First-principles data

- La₂Ti₃O₉ (space group P3̄c1, #165): r2SCAN meta-GGA calculated bandgap energy 2.54 eV